DFT (r2SCAN) run on Hf0.5Zr0.5O2:Sr (Pca2₁, 6.25% cation-site substitution, 3.12% of O sites vacant for charge balance), (001) film at +2% biaxial strain, one quasi-random Hf15Zr15Sr2O62 cell, lowest unconstrained path found for polarization reversal in 32 formula units (remark: not checked against measurements; the path passes a structure below both polar states) finished: activation barrier for ferroelectric switching = 29.1 meV per formula unit
binary-encounter-Bethe (BEB) theory on G0W0 levels//ωB97X-D3(BJ) run on gaseous OsH4, name: osmium tetrahydride (remark: not checked against measurements) finished: ionization rate constant Kiz for Maxwellian electrons at Te = 2 eV = 4.2e-16 m³/s, ionization rate constant Kiz for Maxwellian electrons at Te = 3 eV = 2.9e-15 m³/s, ionization rate constant Kiz for Maxwellian electrons at Te = 5 eV = 1.6e-14 m³/s, ionization rate constant Kiz for Maxwellian electrons at Te = 10 eV = 7.4e-14 m³/s
binary-encounter-Bethe (BEB) theory on G0W0 levels//ωB97X-D3(BJ) run on gaseous BMe(OH)2, name: dihydroxy(methyl)borane (remark: not checked against measurements) finished: ionization rate constant Kiz for Maxwellian electrons at Te = 2 eV = 7.5e-17 m³/s, ionization rate constant Kiz for Maxwellian electrons at Te = 3 eV = 9e-16 m³/s, ionization rate constant Kiz for Maxwellian electrons at Te = 5 eV = 7.8e-15 m³/s, ionization rate constant Kiz for Maxwellian electrons at Te = 10 eV = 4.9e-14 m³/s
DFT (r2SCAN) run on niobium metal, substitutional Ir (remark: the same calculation in PBEsol missed its lab check) finished: one third of the trace of the isotropic elastic dipole tensor, Tr(P)/3 (positive if the defect expands the lattice) = -6.3 eV
HSE06 (relaxed in HSE06) run on interstitial H in amorphous In-Ga-Sn-Zn oxide (In:Ga:Sn:Zn = 2:1:1:2), 145-atom sample no. 5 (remark: a learned potential made the glass; not checked against measurements; the RPA puts such levels lower in energy) finished: Ec − E(+1/-1) between the ground-state sites of the two charge states (q = -1: hydride only) = -1.08 eV, depth of the thermodynamic transition level ε(+1/-1) below the CBM, using the most stable site for each charge = -0.53 eV
ωB97X-D3(BJ) run on gaseous BCl2(hfac), name: dichloro(hexafluoroacetylacetonato)borane finished: Hirshfeld charge of the boron atom = 0.15 e, lowest Hirshfeld partial charge on any Cl atom = -0.15 e, Hirshfeld charge of the most positive chlorine atom = -0.14 e, Hirshfeld charge on the hfac ligand = 0.14 e
r²SCAN on HSE06 geometries run on β-Ga2O3 [C2/m], Be on Ga's site next to Sn on Ga's site, charge +1, spin 1/2, on the Ga site with 4 O at a mean 1.84 Å and the Ga site with 6 O at a mean 2.00 Å, about Cs symmetry, nucleus: Ga with 4 O at 1.83 to 1.88 Å, 3.36 Å from the atom with the most spin, mean of 2 alike (remark: the isotropic part lacks core polarization; in a test radical the isotropic part was over 25% off the all-electron value) finished: A_iso(⁶⁹Ga) = -7.11 MHz, axial hyperfine coupling constant b of ⁶⁹Ga (with A∥ = a + 2b) = 0.39 MHz
binary-encounter-Bethe (BEB) theory on G0W0 levels//ωB97X-D3(BJ) run on gaseous YO, name: yttrium monoxide (remark: not checked against measurements) finished: electron-impact total ionization cross section (TICS) at 50 eV = 7.75 Å², electron-impact total ionization cross section (TICS) at 70 eV = 7.80 Å², electron-impact total ionization cross section (TICS) at 100 eV = 7.40 Å², electron-impact total ionization cross section (TICS) at 200 eV = 5.77 Å², electron-impact total ionization cross section (TICS) at 500 eV = 3.38 Å², electron-impact total ionization cross section (TICS) at 1000 eV = 2.05 Å²
LC-ωPBE-D3(BJ)/SMD//B3LYP-D4 run on the aqueous cleavage of the Si-O bond of SiF3-OSiH3 (a cluster model of SiO2) by H3PO4, 2 further explicit waters, etchant at 1 mol/L, associative path (remark: this method missed its lab check) finished: Gibbs free energy of association of the separated reactants into the reactant complex at 25 °C = 24.9 kJ mol⁻¹, relative free energy ΔG of the adduct IM1 at 25 °C (separated reactants taken as zero) = 8.6 kJ mol⁻¹, ΔG‡(TS2) with respect to the separated reactants for Si–O bond formation at 25 °C = 41.5 kJ mol⁻¹, Gibbs energy ΔG of the 2nd intermediate (addition complex) relative to the infinitely separated reactants at 25 °C = 18.2 kJ mol⁻¹, G_rel of the 3rd intermediate (adduct, T = 25 °C, zero at isolated reactants) = 19.7 kJ mol⁻¹, free energy of the H-transfer transition state TS4 relative to the isolated reactants at 25 °C = 35.3 kJ mol⁻¹
RPBE on r²SCAN+rVV10 geometries run on polar Pca2_1 Hf0.5Zr0.5O2(001) slab between the Ta faces of two TaN(111) electrodes shorted together, 8 cation planes thick, ordered alloy, rock-salt TaN strained to fit the film, abrupt single-domain model, polarization counted from cubic fluorite, with 1/2 F added for each outermost cation at its top interface, polarized toward the top interface (remark: the same calculation in HSE06 missed its lab check; an electrode reconstructed) finished: n-type SBH (polarization away from the interface) = 0.88 eV, electron barrier height for polarization directed toward the interface = 0.73 eV, EF − EV at the interface that the polarisation points away from = 3.29 eV, p-type SBH (polarization into the interface) = 3.43 eV
r²SCAN on HSE06 geometries run on beta-Si3N4 [P63/m], Os on Si's site, charge +1, spin 1/2, about Cs symmetry, nucleus: Os with 4 N at 1.84 to 1.96 Å, part of the defect and with the most spin finished: spin-up minus spin-down electron count in the atom's Voronoi cell = 0.540 electrons
binary-encounter-Bethe (BEB) theory on G0W0 levels//ωB97X-D3(BJ) run on gaseous Mg(SH), name: (sulfanyl)magnesium (remark: not checked against measurements) finished: electron-impact total ionization cross section (TICS) at 50 eV = 8.49 Å², electron-impact total ionization cross section (TICS) at 70 eV = 8.11 Å², electron-impact total ionization cross section (TICS) at 100 eV = 7.24 Å², electron-impact total ionization cross section (TICS) at 200 eV = 5.10 Å², electron-impact total ionization cross section (TICS) at 500 eV = 2.74 Å², electron-impact total ionization cross section (TICS) at 1000 eV = 1.60 Å²
HSE06 on r²SCAN geometries run on Ga-Zn-O in the amorphous phase (Ga:Zn at. ratio 1:1), metal with a share of the trapped electrons at interstitial H (charge -1; with two electrons trapped on metals) (remark: such values missed their lab check; a learned potential made the glass; some sites may ionize in a larger cell; most sites include a lasting rearrangement of the glass) finished: mean absolute ⁶⁷Zn quadrupolar coupling constant C_Q over 27 sites where that atom is Zn = 28.2 MHz, ⁶⁷Zn NMR quadrupolar coupling magnitude abs(C_Q), lowest of 27 Zn sites = 13.5 MHz, maximum absolute nuclear quadrupole coupling constant C_Q of zinc-67 among 27 sites where that atom is zinc = 48.3 MHz, ⁶⁷Zn NQCC (C_Q) magnitude scatter (1σ, N = 27 Zn sites) = 10.5 MHz, ⟨abs(C_Q)⟩ of ⁶⁷Zn over 5 sites bonded to 2 O = 44.4 MHz, ⟨abs(C_Q)⟩ of ⁶⁷Zn over 22 sites bonded to 3 O = 24.5 MHz
HISS run on an Al vacancy near the interface of Al2O3 on Al0.25Ga0.75N(0001), 4.1 Å into the Al0.25Ga0.75N from interface 2, the N face, (000-1), of Al0.25Ga0.75N against Al2O3, at a site bonded to 4 N (remark: one site in one model; the defect moves or rebonds away from this site; not converged with the cell's size; the same calculation in HSE06 missed its lab check) finished: trap energy ET − EV for the +4/+3 transition, with respect to the Al0.25Ga0.75N valence band = 0.85 eV
DFT (r2SCAN) run on bixbyite In2O3 [Ia-3], Sc migration by the vacancy mechanism, path: the lowest for long-range travel, on In's site, paired with a vacancy of In, charge -3 (remark: not checked against measurements) finished: activation barrier for hopping = 2.27 eV
r²SCAN ΔSCF on r²SCAN+rVV10 geometries run on hydroxylated monoclinic HfO2 (-111) facet with 2.3 terminal OH and 2.3 μ-OH groups per nm², C atom (in C4H11HfN2; bonded to 3 H and N; one of 3 alike) of the adsorbed product of the step O-Hf(NMe2)3* → O-Hf(NMe2)(NMeCH2)* + HNMe2 (earlier: Hf(NMe2)4 binds at O-H and loses NMe2 as HNMe2), coverage 0.76 per nm² (remark: not checked against measurements; the product may have lower forms) finished: core-level C 1s binding-energy shift relative to C bonded to 3 H and N in gaseous Hf(NMe2)4, a mean over 8 such atoms = -0.36 eV, initial-state C 1s chemical shift relative to C bonded to 3 H and N in gaseous Hf(NMe2)4, averaged over 8 such sites = 0.75 eV, final-state (screening) contribution to the C 1s core-level shift relative to C bonded to 3 H and N in gaseous Hf(NMe2)4, a mean over 8 such atoms = -1.11 eV